Computed values

Calculations on an O atom (bonded to 1 In, 1 Ga and 2 Zn; 2.78 Å from the defect) at an O vacancy (charge +2; the missing O was bonded to 2 Ga and 1 Zn; nearest metals Ga at 1.9 Å, Ga at 2.0 Å, Zn at 2.7 Å, Zn at 2.8 Å and Zn at 3.2 Å) in amorphous InGaZnO<sub>4</sub> quenched at 3 K/ps with HSE06 on r2SCAN geometries (remark: such values missed their lab check; a learned potential made the glass; the sign means little, as η is near 1) yield an oxygen-17 quadrupolar coupling C_Q of -2.84 MHz.

Calculations on a lone molybdenum adatom on Mo(211) with r2SCAN+rVV10 (remark: this method missed its lab check on barriers; the slab's magnetism may be an artefact) yield a minimum activation energy for surface diffusion by hopping of 0.624 eV and a surface exchange barrier of 1.249 eV.

Calculations on a surface Al atom (bonded to 9 Al, and to Zn of the adsorbate; 0.1 Å above the adsorbate-free surface's top heavy atom; one of 2 alike) beside intact adsorbed ZnEt2 on bare Al(111) surface (adsorbed at an areal density of 0.91/nm²) with PBEsol ΔSCF on r2SCAN+rVV10 geometries (remark: its lab check passed, but had no case like this; at best metastable, as a reacted form is lower) yield a BE(Al 2p3/2) relative to the Fermi edge with single-line experimental calibration of 72.76 eV and a ΔBE(Al 2p3/2) vs. the substrate peak of 0.11 eV.

With DD-r2SCAN, we obtain for the (H<sub>i</sub>–Va<sub>Ga</sub>) defect complex in GaP (lowest-energy configuration for each charge state) (remark: not checked against measurements) a lowest principal value of the elastic dipole tensor for q = -2, E<sub>F</sub> = E<sub>VBM</sub> (positive = expansive) of -5.4 eV, a middle eigenvalue of the elastic dipole tensor, charge state -2, E<sub>F</sub> at the valence band maximum (positive for lattice expansion) of -2.7 eV and a highest principal component of the elastic dipole tensor, P<sub>max</sub> (charge state -2, Fermi level at the valence band maximum, positive for expansion of the host) of -2.7 eV.

Calculations on Mo(CO)6 adsorbed on a full inhibitor layer of 1,3-dimethylimidazol-2-ylidene (bound by IMe + H* → C5H9N2*; 0.7 per nm²) on amorphous SiO<sub>2</sub> with 4.1 OH per 100 Å² of surface (A = 1.45 nm² per cell) with transition-state theory on rev-vdW-DF2//r2SCAN+rVV10 (remark: not checked against measurements; one patch of a glass that a learned potential made; the slab has a lower form; with estimated vibrations) yield an Arrhenius E<sub>des</sub> for intact molecular desorption at 250 °C of 0.41 eV, a log10 of the molecular desorption rate constant in s⁻¹ at 150 °C of 11.5, a log10 of the molecular desorption rate constant in s⁻¹ at 250 °C of 12.5 and a log10 of the molecular desorption rate constant in s⁻¹ at 350 °C of 13.1.

With LAK on r2SCAN geometries, we obtain for an O atom (bonded to 3 In and 1 Zn; 2.90 Å from the defect) at interstitial H (charge -1; as a hydroxyl; nearest metals Zn at 2.4 Å, Zn at 2.5 Å, In at 2.7 Å, In at 2.7 Å and In at 3.5 Å) in a-In-Zn-O (cation ratio In:Zn = 5:1) (remark: such values missed their lab check; a learned potential made the glass; it may ionize in a larger cell; metals trap two of the electrons, and in HSE06 such forms are almost never as stable as charge +1; includes a lasting rearrangement of the glass) an oxygen-17 quadrupolar coupling C_Q of -1.43 MHz.

With HSE06-D3(BJ)//r2SCAN+rVV10, we obtain for the reaction SiH3CH3(g) → SiH2CH3* + H* (dissociative adsorption) at two neighbouring rebonded atoms at a step's foot (bare Si and bare Si) on bare Si(001)-(2×1) surface with rebonded SB steps (A = 4.73 nm² per surface cell) (remark: r2SCAN+rVV10 missed its lab check on barriers; a structure isn't fully relaxed; the steps were kept buckled, though a level form with spins is lower in some methods) a reverse activation barrier E<sub>a</sub>(rev) of 2.09 eV.

Calculations on the aqueous cleavage of the P-O bond of [PH(O)(OH)-OPH(O)2]⁻ by water (extra explicit H2O: 3, medium: pure water, mechanism: direct with no adduct) with r2SCAN-D4/SMD//B3LYP-D4 (remark: this method missed its lab check) yield a ΔG‡ at 25 °C (maximum rise in G from the reactants or any prior minimum) of 99.2 kJ/mol and a per-bond log10 TST rate (rate in s⁻¹) in water alone at T = 25 °C of -4.6.

With CCSD(T)//ωB97X-D3(BJ), we obtain for the gas-phase dissociative ionization e⁻ + WSF → WS + F⁺ + 2 e⁻ (remark: not checked against measurements; a ground state's spin is unsure) a thermochemical threshold at 0 K of 23.21 eV.

With r²SCAN, we obtain for a substrate-free layer, 1.14 nm thick, parallel to the (100) plane of Rh (Fm-3m, cubic) (6 atomic layers thick, top surface covered by an ordered fluorine overlayer at 6.9 atoms nm⁻², T = 300 K, current ∥ [011], from atomic-sphere projections) a relative contribution of adsorbed fluorine to the ballistic conductance of 0.9 %, a layer-resolved ballistic conductance fraction (layer 1 from the top) of 16.9 %, a layer-resolved ballistic conductance fraction (layer 2 from the top) of 16.7 %, a layer-resolved ballistic conductance fraction (layer 3 from the top) of 15.1 %, a layer-resolved ballistic conductance fraction (layer 4 from the top) of 14.8 % and a layer-resolved ballistic conductance fraction (layer 5 from the top) of 17.6 %.

Calculations on the Co-doped (11-24)[1-100] symmetric tilt GB in hcp Ru (solute coverage of one atom per 0.65 nm²) with r²SCAN (remark: only its sign was checked against measurements; the host has moments that may be an artifact) yield a Rice-Wang strengthening energy per solute atom (positive = strengthening, negative = embrittling), solute in its most stable site on either fracture surface of -0.57 eV and a ΔW<sub>sep</sub> (solute at its lowest-energy fracture-surface site) of -0.14 J m-2.

Calculations on C<sub>6</sub>H<sub>19</sub>N<sub>4</sub>⁺ = C<sub>6</sub>H<sub>18</sub>N<sub>4</sub> + H⁺ in aqueous solution (ligand, in any protonation state: triethylenetetramine) with LC-ωPBE-D3(BJ)/SMD//B3LYP-D4 with no outer waters and a literature proton hydration energy (remark: the same calculation in ωB97M-V/SMD missed its lab check; the method's mean absolute error on like measurements is 3.8 log units) yield a dissociation constant (pKa, 25 °C) of 13.0.